| Formula | Case | Method | Remark | Result |
|---|---|---|---|---|
| bare RuAl(110) | surface Ru atom (bonded to 6 Al and 4 Ru, and to Cl of the adsorbate; 0.2 Å above the adsorbate-free surface's top heavy atom; one of 4 alike) beside intact adsorbed NbCl5, coverage 1.00 per nm² | RPBE ΔSCF on r2SCAN+rVV10 geometries | its lab check passed, but had no case like this; its calibration, in a metal, may not carry over; at best metastable, as a reacted form is lower | Ru 3d5/2 BE (vs. EF, one-point calibration to experiment) 278.97 eV |
| (2×2)-O/Ru(0001) (0.25 ML, hcp hollow) | surface Ru atom (bonded to O and 9 Ru, and to S of the adsorbate; 1.1 Å below the adsorbate-free surface's top heavy atom; one of 3 alike) beside reacted COS (split into CO (on Ru) and S (on Ru)), at a coverage of 0.99/nm² | RPBE ΔSCF on r2SCAN+rVV10 geometries | its lab check passed, but had no case like this; other products may be lower | Ru 3d5/2 BE (vs. EF, one-point calibration to experiment) 280.20 eV; Ru 3d5/2 binding energy shift relative to the substrate peak 0.20 eV |
| α-cristobalite SiO2(101) with 4.9 single silanols per nm² | Ru atom (in a molecule with no bond to the surface; bonded to 10 C) of intact adsorbed RuCp2, coverage 0.61 per nm² | PBEsol ΔSCF on r2SCAN+rVV10 geometries | its lab check passed, but had no case like this; its calibration, in a metal, may not carry over; less sure for a transition metal in a compound | Ru 3d5/2 core ionization energy (relative to the vacuum level of the surface with no adsorbate, calibrated using one experimental peak) 285.87 eV |